{"compound": "rhombohedral Sc16O15", "space_group": "R-3m, No. 166", "method": "r2SCAN+rVV10", "shear modulus of elasticity [GPa]": 102, "Young modulus [GPa]": 258}
{"compound": "Mg2CdZnSe4", "space_group": "I-42m", "method": "r2SCAN+rVV10", "shear modulus of elasticity [GPa]": 19, "Young modulus [GPa]": 50}
{"compound": "triclinic AlSbI4Br2", "space_group": "P-1, No. 2", "method": "r2SCAN+rVV10", "shear modulus of elasticity [GPa]": 4, "Young modulus [GPa]": 12}
{"compound": "orthorhombic TaFeAl", "space_group": "Imma, No. 74", "method": "DFT-r2SCAN", "shear modulus of elasticity [GPa]": 127, "Young modulus [GPa]": 308}
{"compound": "monoclinic Ac5RuS4", "space_group": "C2/m, No. 12", "method": "DFT-r2SCAN", "shear modulus of elasticity [GPa]": 33, "Young modulus [GPa]": 84}
{"compound": "orthorhombic PtSiS", "space_group": "Pca21, No. 29", "method": "DFT-PBEsol", "shear modulus of elasticity [GPa]": 89, "Young modulus [GPa]": 227}
{"compound": "trigonal TmCu3I3Cl3", "space_group": "P-31m, No. 162", "method": "DFT-r2SCAN", "shear modulus of elasticity [GPa]": 6, "Young modulus [GPa]": 17}
{"compound": "orthorhombic Pd2TlPb3", "space_group": "Fmm2, No. 42", "method": "DFT-r2SCAN", "shear modulus of elasticity [GPa]": 21, "Young modulus [GPa]": 57}
{"compound": "rhombohedral PdZr8P4Se8", "space_group": "R3m, No. 160", "method": "DFT-r2SCAN", "shear modulus of elasticity [GPa]": 41, "Young modulus [GPa]": 102}
{"compound": "rhombohedral Bi12SnO19", "space_group": "R3, No. 146", "method": "r2SCAN+rVV10", "shear modulus of elasticity [GPa]": 35, "Young modulus [GPa]": 84}
{"compound": "monoclinic EuBO3 (europium borate)", "space_group": "P21/m, No. 11", "method": "DFT-r2SCAN", "shear modulus of elasticity [GPa]": 38, "Young modulus [GPa]": 101}
{"compound": "monoclinic Na6Ag4Mg5Si5O20", "space_group": "Pc, No. 7", "method": "r2SCAN+rVV10", "shear modulus of elasticity [GPa]": 36, "Young modulus [GPa]": 95}
{"compound": "hexagonal BaPbSi3O9", "space_group": "P-6c2, No. 188", "method": "DFT-r2SCAN", "shear modulus of elasticity [GPa]": 42, "Young modulus [GPa]": 111}
{"compound": "triclinic Ca3Ni2V(P2O7)3", "space_group": "P-1, No. 2", "method": "r2SCAN+U", "shear modulus of elasticity [GPa]": 49, "Young modulus [GPa]": 124}
{"compound": "GdPaSn2V8O28", "space_group": "P-1", "method": "DFT-r2SCAN", "shear modulus of elasticity [GPa]": 25, "Young modulus [GPa]": 49}
{"compound": "NaSiSe2", "space_group": "P2/c", "method": "DFT-r2SCAN", "shear modulus of elasticity [GPa]": 14, "Young modulus [GPa]": 34}
{"compound": "tetragonal ZnNiWO6", "space_group": "P42nm, No. 102", "method": "r2SCAN+U", "shear modulus of elasticity [GPa]": 95, "Young modulus [GPa]": 248}
{"compound": "orthorhombic BaCoN", "space_group": "Pnma, No. 62", "method": "DFT-r2SCAN", "shear modulus of elasticity [GPa]": 23, "Young modulus [GPa]": 60}
{"compound": "triclinic Na14LiCuSi16O16N16", "space_group": "P1, No. 1", "method": "DFT-r2SCAN", "shear modulus of elasticity [GPa]": 68, "Young modulus [GPa]": 170}
{"compound": "monoclinic K5Ti3ON5", "space_group": "C2, No. 5", "method": "DFT-r2SCAN", "shear modulus of elasticity [GPa]": 19, "Young modulus [GPa]": 49}
{"compound": "tetragonal LiMnN", "space_group": "P4/mmm, No. 123", "method": "DFT-r2SCAN", "shear modulus of elasticity [GPa]": 67, "Young modulus [GPa]": 156}
{"compound": "cubic Li3VO4 (lithium orthovanadate)", "space_group": "P-43m, No. 215", "method": "r2SCAN+rVV10", "shear modulus of elasticity [GPa]": 41, "Young modulus [GPa]": 105}
{"compound": "Ag5Nb8O24", "space_group": "P222", "method": "DFT-r2SCAN", "shear modulus of elasticity [GPa]": 61, "Young modulus [GPa]": 161}
{"compound": "Sc18GeTe28", "space_group": "R3", "method": "r2SCAN+rVV10", "shear modulus of elasticity [GPa]": 22, "Young modulus [GPa]": 54}